First-principles data

o-hafnium oxide [Pca2₁, no. 29], (C_O + Si_Hf) complex, charge +1, spin 1/2, on the O site with 4 Hf at a mean 2.18 Å, about C1 symmetry, nucleus: C with 1 O at 1.43 Å, 1 Si at 1.85 Å and 2 Hf at 2.35 to 2.82 Å, part of the defect and with the most spin by r2SCAN on HSE06 geometries (remark: the electron may be partly the host's own) → Voronoi spin population of the atom 0.722 electrons
3C-SiC [F-43m], Fe on Si's site, 3C polytype, charge 0, spin 2, about C3v symmetry, nucleus: Si with 4 C at 1.88 to 1.89 Å, 3.07 Å from the atom with the most spin, mean of 3 alike by r2SCAN on HSE06 geometries (remark: may be spin-contaminated) → Voronoi spin population of the atom 0.012 electrons
zinc-blende GaP [F-43m], O on P's site next to Te on P's site, charge +1, spin 1/2, about C1 symmetry, nucleus: Ga with 3 P at 2.36 to 2.37 Å, with the most spin by HSE (remark: this charge is never the stable one) → Voronoi spin population of the atom 0.391 electrons, atomic s spin population ρ_s (PAW sphere) 0.106 electrons, p-orbital spin population in the atom's PAW sphere 0.202 electrons, d-orbital spin population in the atom's PAW sphere -0.002 electrons
m-zirconia, Nb_Zr, charge -1, spin 1, about C1 symmetry, nucleus: Nb with 7 O at 2.11 to 2.28 Å, part of the defect and with the most spin by r2SCAN on HSE06 geometries → Voronoi spin population of the atom 1.392 electrons
HZO [Pc, no. 7], W_Hf, polar orthorhombic phase, Hf and Zr in alternate (001) planes, charge +1, spin 1/2, about C1 symmetry, nucleus: W with 7 O at 1.93 to 2.21 Å, part of the defect and with the most spin by r2SCAN on HSE06 geometries → Voronoi spin population of the atom 0.732 electrons
bixbyite yttrium oxide, (F_O + F_O) complex, charge +1, spin 1/2, about C1 symmetry, nucleus: Y with 5 O at 2.21 to 2.35 Å and 1 F at 2.49 Å, 4.07 Å from the atom with the most spin, mean of 2 alike by DD-PBE0 on HSE06 geometries (remark: this charge is never the stable one) → Voronoi spin population of the atom 0.131 electrons
silicon, Coᵢ, charge 0, spin 1/2, about D3d symmetry, nucleus: Si with 4 Si at 2.33 to 2.36 Å, 4.49 Å from the atom with the most spin, mean of 6 alike by PBEsol on HSE06 geometries (remark: not HSE06's ground state; another electronic state than HSE06's; not a gapped ground state in this method) → Voronoi spin population of the atom 0.007 electrons
β-Si3N4 [P63/m], vanadium (V, which isn't a vacancy) on Si's site, charge -1, spin 1, about Cs symmetry, nucleus: Si with 4 N at 1.68 to 1.74 Å, 3.07 Å from the atom with the most spin by DD-PBE0 on HSE06 geometries → Voronoi spin population of the atom 0.006 electrons